Calculated properties

Ni₄MgP₂ (221) (P4₂/mnm, #136) / RPBE / adsorption energy of CH₃ calculated with the RPBE functional: 0.39 eV